Computed values

crystal & symmetry & case & method & remark & result \\
\hline
wurtzite gallium nitride & P6$_3$mc, No. 186 & Si$_{Ga}$-H$_{i}$ pair, total magnetic moment 1 μB for q = +1 and 0 μB for q = 0 & HSE06 & one charge is never the lowest (negative U); the pair isn't bound at some charges; from an extrapolated curve; such barriers missed their lab check, and real ones can be far lower & classical barrier to hole trapping by the defect in charge state 0, from configuration-coordinate curves 0.02 eV \\
monoclinic hafnium oxide & P2$_1$/c, No. 14 & F$_{O}$-Sr$_{Hf}$ pair, charge 0, spin 1/2, on the O site with 3 Hf at a mean 2.08 Å, about C1 symmetry, nucleus: Sr with 1 F at 2.30 Å and 6 O at 2.31 to 2.47 Å, part of the defect, 2.37 Å from the atom with the most spin & HSE06 & this charge is never the stable one; the isotropic part lacks core polarization & a$_{iso}$(⁸⁷Sr) -17.6 MHz; ⁸⁷Sr anisotropic hyperfine coupling b (A∥ = a + 2b) -5.61 MHz \\
silicon carbide & F$\bar{4}$3m, No. 216 & Si vacancy at the C core of the Lomer dislocation, Burgers vector 1/2⟨110⟩, line along ⟨110⟩, glide plane (001), core structure: 5/7 ring, one defect per 12.3 Å of line & dielectric-dependent r2SCAN hybrid on r2SCAN geometries & the same calculation in r2SCAN missed its lab check in Si; the crystal between the cell's cores is strongly sheared; a neighbour fills the vacancy at the core or in the bulk & defect–dislocation interaction energy at E$_F$ = E$_g$/2 above the VBM, attraction counted as positive, charge +1 at the core and +2 in bulk 2.92 eV \\
clean silicon (100) surface with p(2×2) dimer buckling & - & band of the bend of CH bonded to two C and Hf (the 5th highest in wavenumber of 6 such; 2 modes per cell) at the reacting site after the step HfCp(NMe2)3 → Hf(C5H5)(NMe2)2* + NMe2*, cell area 1.2 nm² & rev-vdW-DF2 & not checked against measurements; the product may have lower forms & integrated IR absorption intensity per cell, polarised along the surface normal 0.0 km/mol \\
dissociation of adsorbed CF into C and F adatoms on Ru(0001) with 5.9 preadsorbed N atoms per nm² & - & surface cell area 1.02 nm² & RPBE//rev-vdW-DF2 & - & intrinsic activation energy of the surface step, from the adsorbed reactant 1.68 eV; activation barrier for the back reaction starting from separately adsorbed products 1.09 eV; transition-state destabilisation relative to the clean surface, both energies referenced to the gas (positive = less stable) 1.16 eV \\
Ta atom inserted into amorphous Si$_3$N$_4$ & - & charge state 0, ground-state site in each structural model, averaged over models & HSE06 on r2SCAN geometries & not checked against measurements; a learned potential made the glass; the guest binds to a flaw of the glass in some cells; charge or spin leaves the guest in some cells & solution energy with a gas-phase Ta atom as reference -6.05 eV \\
saddle point of the gas-phase TaBr5 + (CH3)2NNH2 → Ta(CH3N(CH3)NH)Br4 + HBr protolysis step & - & singlet path & ωB97X-D3(BJ) & - & length of the breaking Ta–Br bond 2.89 Å; Mayer bond order for the Ta-Br bond being cleaved 0.48; length of the breaking H–N bond 1.45 Å; Mayer bond order for the H-N bond being cleaved 0.21; d(Ta–N) of the forming bond 2.10 Å; MBO(Ta···N) for the bond being formed 1.27 \\
B3 aluminum arsenide & - & Vac$_{Al}$-H$_{i}$ pair, charge -2, C3v symmetry, local vibrational mode: the 2nd highest of 2, a bend or wag of H across its bond to As, 2-fold degenerate & HSE06 at r2SCAN's lattice & - & harmonic mode frequency ω (64-site supercell, Brillouin zone sampled at one point) 535 cm^-1 \\
near-interfacial V_Si center in a Si$_3$N$_4$-on-Si(111) stack & - & 3.7 Å into the Si from interface 1, Si coordination 4 & HISS & one site in one model; shallow levels aren't counted; the defect moves or rebonds away from this site & stable charge state at the Si VBM 0.00 e; thermodynamically stable charge state for E$_F$ at the Si CBM -1 e \\
InGaZnO$_4$ quenched into the amorphous state at 3 K ps⁻¹ & - & In atom (bonded to 6 O at 2.10 to 2.55 Å), pristine, quenched model 6 & HSE06 on r2SCAN geometries & such values missed their lab check, which had only other elements; a learned potential made the glass; the sign means little, as η is near 1 & ¹¹⁵In nuclear quadrupole coupling constant (C_Q) -264 MHz \\
the reaction Ni(tmeda)Cl2* → NiCl2* + tmeda* on Al/Ni-terminated NiAl(110) precovered with 3.0 CH3CH(CH2)CH3 per nm² & - & 1.64 nm² cell, tmeda: tetramethylethylenediamine & harmonic transition-state theory on rev-vdW-DF2 & this method missed its lab check on clean surfaces' barriers; the path may rise further; only an estimate, as no saddle converged; may be too fast, as any rise to the separated fragments isn't counted & 200 °C forward rate constant, log10(k/s⁻¹) 5.5; 300 °C forward rate constant, log10(k/s⁻¹) 6.7; 400 °C forward rate constant, log10(k/s⁻¹) 7.5 \\
O_i point defect near the interface of a-HfO$_2$ on a-Al$_2$O$_3$ & - & z = 5.8 Å into a-HfO$_2$ (z = 0 at interface 1), bonding neighbors: q = +2, 3 Hf + 1 O, and q = -2, 4 Hf & HSE06 & one site in one model; includes a wider rearrangement of the stack; the defect moves or rebonds away from this site; not converged with the cell's size; its depth differs with its charge; this method missed its lab check; includes rebonding & ΔQ between the relaxed geometries of charge states 0 and -2 32.2 amu^½ Å \\
wurtzite AlN alloyed with Fe at 8.33% of the cation sites & - & zero stress, one Al$_{44}$Fe$_4$N$_{48}$ SQS supercell, best unconstrained minimum-energy path found for switching 48 f.u. & r2SCAN+rVV10 & not checked against measurements & polarization switching barrier 91.5 meV per formula unit \\
amorphous indium-gallium oxide (2:1 In:Ga) & - & In atom (bonded to 7 O at 2.07 to 2.47 Å), pristine, quenched model 8 & r2SCAN & such values missed their lab check, which had only other elements; a learned potential made the glass; the sign means little, as η is near 1 & ¹¹⁵In nuclear quadrupole coupling constant (C_Q) -248 MHz; EFG tensor asymmetry 0.91 \\
amorphous indium-zinc oxide (1:3 In:Zn) & - & Zn atom (bonded to 4 O; 2.83 Å from the defect) at interstitial H (charge -1; as a hydroxyl; nearest metals In at 2.4 Å, In at 2.5 Å, Zn at 2.6 Å, Zn at 2.8 Å and In at 3.0 Å) & r2SCAN & such values missed their lab check; a learned potential made the glass; it may ionize in a larger cell; metals trap two of the electrons, and in HSE06 such forms are almost never as stable as charge +1 & nuclear quadrupole coupling constant C_Q of ⁶⁷Zn 28.3 MHz; EFG tensor asymmetry 0.51 \\
rhodium & Fm$\bar{3}$m, No. 225 & (111) cleavage through a layer of substitutional Mo on Rh sites, Γ_Mo = 4.0 nm⁻² (1 per 4 primitive 2D cells), cell charge q = 0, cleaved between atomic planes spaced by 2.19 Å & PBEsol on rescaled r2SCAN geometries & not checked against measurements; may be of another magnetic state & change in work of separation per Mo solute atom vs. the undoped crystal, without surface relaxation 0.53 eV; rigid-block cohesive strength estimated at the separation of maximum traction in r2SCAN 39.1 GPa; relative change in cohesive strength vs. the pure crystal (estimated at the r2SCAN peak-stress separation) 3.3 % \\